MnZnGe [P4/nmm] / r²SCAN (remark: not the ground state) / lowest optical phonon at the zone centre (negative if imaginary): 86.43 cm⁻¹
PoO₂ [Fm3̄m] / r²SCAN / lowest optical phonon at the zone centre (negative if imaginary): 77.33 cm⁻¹
IrPtGe [F-43m] / GGA-PBEsol / lowest optical phonon at the zone centre (negative if imaginary): 165.5 cm⁻¹
SnPb₃STeSe₂ [Pmm2] / GGA-PBEsol / lowest optical phonon at the zone centre (negative if imaginary): 26.10 cm⁻¹
Mg₃SnTe₄ [P4/mmm] / vdW-DF / lowest optical phonon at the zone centre (negative if imaginary): 41.11 cm⁻¹
CsSnGaF₆ [P1], -3.6% strain applied along the [001] axis / r²SCAN (remark: doubtful) / lowest optical phonon at the zone centre (negative if imaginary): 28.16 cm⁻¹
delafossite PdCoO₂, ε_biax = -0.8% in the (101̄0) plane / r²SCAN / lowest optical phonon at the zone centre (negative if imaginary): 163.3 cm⁻¹
TiCoMo [Imma] / GGA-PBEsol / lowest optical phonon at the zone centre (negative if imaginary): 59.21 cm⁻¹
Pd₂Mg₃ [P3̄m1] / r²SCAN / lowest optical phonon at the zone centre (negative if imaginary): 112.5 cm⁻¹
CaCd4Zn2 [I4/mmm] / MACE-MPA-0 (machine-learned potential) / lowest optical phonon at the zone centre (negative if imaginary): 25.70 cm⁻¹
TiRu5Si4 [P4/mmm] / PET-OMat-S (machine-learned potential) / lowest optical phonon at the zone centre (negative if imaginary): 56.03 cm⁻¹
Ta₃AlC₂ [P6₃/mmc], +1% strain applied along the [11̄00] axis / PET-OMAD-S (machine-learned potential) / lowest optical phonon at the zone centre (negative if imaginary): 48.14 cm⁻¹
KNa₂VO₄ [I4̄2m], under 2.5 GPa / vdW-DF3-opt2 / lowest optical phonon at the zone centre (negative if imaginary): 143.1 cm⁻¹
ZnSiN₂ [I4̄2d] / PET-MAD-S 1.6+D3(BJ) (machine-learned potential) / lowest optical phonon at the zone centre (negative if imaginary): 187.9 cm⁻¹ / mean lattice thermal conductivity at 300 K: 54.66 W/(m K) / lattice thermal conductivity across the c axis at 300 K: 53.85 W/(m K) / lattice thermal conductivity along the c axis at 300 K: 56.28 W/(m K) / mean lattice thermal conductivity at 300 K with a single isotope of each element: 58.20 W/(m K)
α-As₂Te₃ [C2/m], ε_biax = -2% in the (001) plane / r2SCAN+D3(BJ) / lowest optical phonon at the zone centre (negative if imaginary): 37.28 cm⁻¹
ScAlN₂ [P3m1], under 5 GPa / GGA-PBEsol / lowest optical phonon at the zone centre (negative if imaginary): 214.8 cm⁻¹ / mean lattice thermal conductivity at 300 K: 72.72 W/(m K) / lattice thermal conductivity across the c axis at 300 K: 77.21 W/(m K) / lattice thermal conductivity along the c axis at 300 K: 63.73 W/(m K) / mean lattice thermal conductivity at 300 K with a single isotope of each element: 72.75 W/(m K)
V₃IrGeSi₃ [R3] / PET-OMat-S (machine-learned potential) / lowest optical phonon at the zone centre (negative if imaginary): 120.1 cm⁻¹
ZrInSb₂ [Amm2] / GGA-PBEsol / lowest optical phonon at the zone centre (negative if imaginary): 62.70 cm⁻¹ / electron-phonon coupling constant λ: 0.385 / electrons' mean free path at 300 K: 11.46 nm
CdCN2 [R-3m], +0.75% uniaxial strain along [1-100] / GGA-PBEsol / lowest optical phonon at the zone centre (negative if imaginary): 189.5 cm⁻¹ / mean lattice thermal conductivity at 300 K: 6.078 W/(m K) / lattice thermal conductivity across the c axis at 300 K: 5.425 W/(m K) / mean lattice thermal conductivity at 300 K with a single isotope of each element: 6.123 W/(m K)
Ti₆InSi [P6̄m2] / MACE-MPA-0 (machine-learned potential) / lowest optical phonon at the zone centre (negative if imaginary): 98.55 cm⁻¹
Al₄SbAs₃ [P2₁] / GFN1-xTB (tight binding) / lowest optical phonon at the zone centre (negative if imaginary): 36.70 cm⁻¹
SiSn [P6₃mc], ε_biax = -1.5% in the (0001) plane / LDA / lowest optical phonon at the zone centre (negative if imaginary): 37.17 cm⁻¹
Cr₂Tl [I4/mmm] / GGA-PBEsol / lowest optical phonon at the zone centre (negative if imaginary): 125.7 cm⁻¹
Hg2GeTe4 [I-4] / MACE-MPA-0+D3(BJ) (machine-learned potential) / lowest optical phonon at the zone centre (negative if imaginary): 31.64 cm⁻¹